Ga₅PdRh₄ (space group #123), (110) slab, 8.4 Å thick / PET-OMat-S (machine-learned potential) / surface energy σ 1.09 J m-2
Sr3AsBi (space group Pmmn), (100) surface, 7.2 Å film / r²SCAN+SOC (remark: doubtful: it includes the strain energy of another functional's geometry) / surface energy σ 0.73 J m-2
MgScS2 (space group R-3m), (11-20) surface, 5.4 Å film / PBEsol / surface energy σ 1.13 J m-2
Al₂V₅ (space group #12), (100) slab, 9.1 Å thick / LDA (remark: doubtful: it includes the strain energy of another functional's geometry) / surface energy σ 2.59 J m-2
Sn₄Sr (space group #63), (110) slab, 18.3 Å thick / HSE06 (remark: doubtful: it includes the strain energy of another functional's geometry) / surface energy σ 0.47 J m-2
Al₃Pt₂Rh (space group #123), (110) slab, 8.2 Å thick / PBEsol / surface energy σ 1.58 J m-2
Sn₃Mn₂O₈ (space group #12), (100) slab, 10.0 Å thick / WC (remark: doubtful: it includes the strain energy of another functional's geometry) / surface energy σ 0.53 J m-2
tungsten diarsenide (space group #36), (010) slab, 17.6 Å thick / rev-vdW-DF2 (remark: doubtful: it includes the strain energy of another functional's geometry) / surface energy σ 1.27 J m-2
WNb (space group #129), (001) slab, 12.9 Å thick / PET-OMAD-S (machine-learned potential) / surface energy σ 2.81 J m-2
CaCo2Sn2 (space group I4/mmm), (101) surface, 7.8 Å film / MACE-MPA-0 (machine-learned potential) / surface energy σ 0.95 J m-2
InSc₂N (space group #194), (101̄0) slab, 5.6 Å thick / HSE06 (remark: doubtful: it includes the strain energy of another functional's geometry) / surface energy σ 1.58 J m-2
Mg2In3 (space group R-3m), (10-11) surface, 11.5 Å film / r2SCAN / surface energy σ 0.61 J m-2